| Compound | Symmetry | Case | Method | Remark | Result | observed |
|---|---|---|---|---|---|---|
| alpha-tin monoxide | P4/nmm | isolated sheet, 3 monolayers | PBE+D3(BJ) | - | electron affinity 3.79 eV | SnO (P4/nmm): electron affinity = 3.8 eV (printed film about 4 nm thick, UPS) |
| InGaAlSb3 | Imm2 | (100) surface, 8.9 Å film | DFT-PBEsol | - | ionization potential 4.63 eV | - |
| rhombohedral Ga2 Se1 Te1 | R3m | isolated sheet, 4 monolayers | rVV10 | doubtful | ionization potential 4.46 eV | - |
| trigonal Cd2 S1 Se1 | P3m1 | substitutional Ga impurity at the Cd site (next to 1 S and 3 Se), 1/16 substitution | DFT-PBEsol | - | lattice constant a 4.214 Å; lattice constant c 13.76 Å; mean distance from the doped site to its 4 nearest neighbours 2.447 Å; change in volume per atom -0.178 % | - |
| SiGe | P3m1 | (11-20) surface, 5.9 Å film, hydrogen-capped | DFT-PBE | - | distance between the film's outermost nuclei other than H 4.011 Å; shortest distance between two atoms other than H 2.357 Å | - |
| D019 Mg<sub>3</sub>Al | - | - | DFT-PBEsol | - | calculated band gap 0.00 eV | - |
| ScTaO4 | C2/c | neutral O vacancy (4-fold site), 24-atom cell | DFT-PBE | - | mean outward shift of the defect site's first shell of neighbours -0.016 Å; largest shift of a host atom 0.163 Å | - |
| zinc-blende silicon carbide | - | neutral C vacancy, periodic cell with 54 atoms | DFT (LDA) | - | mean outward shift of the defect site's first shell of neighbours 0.020 Å; largest shift of a host atom 0.020 Å | - |
| SnGeSi2O8 | Pm | - | DFT-r2SCAN | - | electron effective mass 0.36 m_e | - |
| NaSbTe2 | R-3m | neutral Cu interstitial, 28-atom cell | DFT-r2SCAN | - | largest shift of a host atom 0.286 Å | - |
| Mo1 Nb1 | - | (100)-oriented film, thickness ≈ 8 Å | DFT-PBEsol | - | calculated band gap 0.00 eV | - |
| orthorhombic indium monosulfide (001) | Pnnm | d<sub>slab</sub> = 5.9 Å | r2SCAN+D4 | doubtful: it includes the strain energy of another functional's geometry | surface energy 0.78 J/m2 | - |
| trigonal Ga6 In2 S3 Se5 | P3m1 | - | PBE+D3(BJ) | - | lattice constant a 3.767 Å; lattice constant c 31.88 Å | - |
| CrB-type vanadium monoboride (001) | Cmcm | d<sub>slab</sub> = 7.4 Å | DFT (LDA) | - | density of states within about 0.2 eV of the Fermi level 0.434 states/eV per atom | - |
| Pb3STe2 | P-3m1 | (10-10) surface, 7.8 Å film | PET-MAD-S 1.6 (machine-learned potential) | - | surface energy 0.37 J/m2 | - |
| tetragonal Fe1 Mn1 V2 (110) | P4/mmm | d<sub>slab</sub> = 4.0 Å | DFT-PBEsol | doubtful | work function 4.69 eV | - |
| trigonal Al3 As1 P1 Sb1 (11-20) | P3m1 | d<sub>slab</sub> = 8.2 Å | MACE-MPA-0 (machine-learned potential) | - | surface energy 0.54 J/m2 | - |
| clinoenstatite-type magnesium metagermanate | - | substitutional Li impurity at the Mg site (site 1 of 2), dopant: Li, 25% | DFT-PBE | - | lattice constant a 9.627 Å; lattice constant b 9.205 Å; lattice constant c 5.188 Å; mean distance from the doped site to its 6 nearest neighbours 2.142 Å; change in volume per atom -0.050 % | - |
| C11b Cr2Al | I4/mmm | (110) surface, 6.2 Å film | DFT (LDA) | doubtful | calculated band gap 0.00 eV | - |
| rhombohedral F1 P1 Pb2 (11-20) | R-3m | d<sub>slab</sub> = 6.2 Å | DFT (LDA) | doubtful: it includes the strain energy of another functional's geometry | surface energy 0.72 J/m2 | - |
| CSi2 | Imma | - | DFT-PBE | - | density of states within about 0.2 eV of the Fermi level 0.293 states/eV per atom | - |
| trigonal Ag2 Br1 Cl1 | P3m1 | substitutional Zn impurity at the Ag site (next to 1 Br and 3 Cl), 1/18 substitution | DFT (LDA) | doubtful: it includes the strain energy of another functional's geometry | substitution energy -0.11 eV | - |
| tetragonal Ge1 N8 Si5 | I-4 | - | DFT-PBE | - | volume 10.0 Å³/atom | - |
| diamond (carbon) | - | neutral H in an interstitial position, 54-atom cell, chemical potentials of the pure elements | MACE-MPA-0 (machine-learned potential) | - | formation energy 3.52 eV | - |